C diffusion along the coincidence interface of Mo(110) with β-Si3N4(0001) (surface cell ratio 15:2, misorientation 19.5°, ε1 = 3.6% and ε2 = 1.5% in Si3N4) was studied in RPBE (remark: the same calculation in r2SCAN missed its lab check; an idealized interface; some host atoms leave their sites in the lowest form), where its energy of interstitial C above the most favourable C configuration there equals 0.00 eV.